| formula | space group | case | theory | remark | CBM effective mass [m0] | expt. |
|---|---|---|---|---|---|---|
| KScZr<sub>2</sub>O<sub>6</sub> | Amm2, #38 | - | DFT (r2SCAN) | - | 1.60 | - |
| BaCaTi<sub>2</sub>O<sub>6</sub> | P4/mmm, #123 | uniaxial [001] strain of -2% | PW91 | - | 0.55 | - |
| HgPbSSe | P3m1, #156 | - | DFT-PBEsol | - | 0.11 | - |
| high quartz (silicon dioxide) | - | +1.5% strain along the [1-100] axis, no transverse cell relaxation | AM05 | - | 0.53 | SiO2 (amorphous): electron mass = 0.5 m_e (film, tunnelling effective mass, thermally grown thin oxide, Fowler-Nordheim tunnelling) |
| CdZn<sub>4</sub>S<sub>4</sub>Se | R3m, #160 | shear strain of +6.75% between the [1-100] and [0001] directions | DFT-PBEsol | - | 0.11 | - |
| Mg<sub>2</sub>HgZnTe<sub>4</sub> | Cm, #8 | - | DFT-PBEsol | - | 0.10 | - |
| KNaNiF<sub>4</sub> | Fmm2, #42 | at p = 7.5 GPa | DFT-PBE | - | 8.84 | - |
| MgZnSSe | P3m1 | -1.5% biaxial strain in the (0001) plane | DFT-PBEsol | - | 0.17 | - |
| Sn2Ge2SeTe3 | Cm | +1.6% uniaxial strain along [001] | DFT-PBE | - | 0.15 | - |
| Cu2SnWO6 | R-3 | - | LAK | - | 0.95 | - |
| Lu4Ti3O12 | R-3 | -1% biaxial strain in the (0001) plane | DFT (r2SCAN) | - | 1.54 | - |
| cubic lead hafnium oxide | - | - | BLYP | - | 0.28 | - |
| Y<sub>3</sub>Sc<sub>4</sub>N<sub>7</sub> | C2/m, #12 | - | DFT (r2SCAN) | doubtful | 0.23 | - |
| Cu2InAlO4 | P2/m | - | DFT-PBEsol | - | 0.57 | - |
| 2H-WS2 | P63/mmc | +1.5% biaxial strain in the (0001) plane | LDA (VWN) | - | 0.45 | - |
| K4NaCl5 | C2/m | - | vdW-DF-cx | - | 0.45 | - |
| copper chromium disulfide | R-3m, #166 | uniaxial [0001] strain of -3% | DFT-PBEsol | - | 0.64 | - |
| tetragonal lead bismuth niobate | - | - | PBE+D3(BJ) | - | 0.44 | - |
| BaFe2ZrO6 | R3 | - | DFT-PBEsol | doubtful | 6.01 | - |
| PbMg<sub>2</sub>S<sub>2</sub>Se | P3m1, #156 | - | DFT-PBE | - | 0.66 | - |
| Zn<sub>2</sub>SnSiO<sub>6</sub> | R3, #146 | - | DFT-PBEsol | - | 0.23 | - |
| PbBi<sub>2</sub>ZrO<sub>6</sub> | R32, #155 | at p = 6 GPa | mBJ | - | 2.58 | - |
| ordered W<sub>0.25</sub>Mo<sub>0.75</sub>Te<sub>2</sub> | Pmm2, #25 | -1.6% equibiaxial strain in (010) | rev-vdW-DF2 | doubtful | 0.44 | - |
| Sc<sub>3</sub>GaO<sub>6</sub> | R3, #146 | at p = 5 GPa | DFT (LDA) | - | 0.83 | - |
| NaLaHf<sub>2</sub>O<sub>6</sub> | I-42m, #121 | uniaxial [001] strain of +2% | DFT-PBEsol | doubtful | 1.66 | - |
| ordered Zr<sub>0.25</sub>Ti<sub>0.75</sub>O<sub>2</sub> | P-4m2, #115 | -3.6% equibiaxial strain in (110) | DFT-PBE | - | 0.66 | - |
| ordered SnSe<sub>0.75</sub>S<sub>1.25</sub> | Cm, #8 | - | r2SCAN+rVV10 | - | 0.52 | - |
| ordered Hf<sub>0.5</sub>Ti<sub>0.5</sub>Se<sub>2</sub> | Pc, #7 | - | DFT-PBE | doubtful | 1.67 | - |
| Al4P3As | Amm2 | - | WC | - | 0.30 | - |
| Ga<sub>5</sub>AlN<sub>6</sub> | R3, #146 | uniaxial [0001] strain of +1% | DFT (LDA) | - | 0.20 | - |
| BeZnSnGeP4 | I-4, tetragonal | +0.75% [001]/[110] shear strain | DFT-PBEsol | - | 0.45 | - |
| InSbSe<sub>2</sub>Te | R3m, #160 | - | PBE+D3(BJ) | doubtful: the gap is so narrow that the bands may be inverted | 0.21 | - |